Computed values

Compound  Space group  System  Functional  Remark  γ_surf [J/m^2]
Ti4TaGe3  P-31m  (10-12) surface  r2SCAN  -  2.0
Ta6W(14-50) slab  R-3  -  PBEsol  -  2.7
LaMgO6RuSr(11-2) slab  Pc  -  r2SCAN  may be polar  1.5
Os4Sc11(111) slab  Fm-3m  -  r2SCAN  -  1.5
Ti2Mn3Si  P63/mmc  (10-12) surface  r2SCAN  -  2.3
Sc3MoO6  R-3  (11-23) surface  r2SCAN  may be polar  1.5
Al17La2(0001) slab  R-3m  -  r2SCAN  -  0.9
FeGaMgO4(001) slab  P4122  -  r2SCAN+U  -  1.6
Li2S3Sn2(20-1) slab  C2/m  -  r2SCAN+rVV10  -  0.3
B3Os2(10-12) slab  P63/mmc  -  r2SCAN  -  2.9
AlLi2Pd(100) slab  F-43m  -  r2SCAN  -  1.1
eta′-Cu6Sn5(100) slab  -  -  r2SCAN  -  0.9
Tl9HoTe6  I4/m  (211) surface  r2SCAN+rVV10  perhaps lowered by a distortion  0.4
CaCu2O2(100) slab  I41/amd  -  r2SCAN  may be polar  1.0
Ag2BiCuO4  P1  (1-10) surface  r2SCAN  -  0.6
calcium orthotellurate(01-12) slab  R-3  -  r2SCAN  -  1.2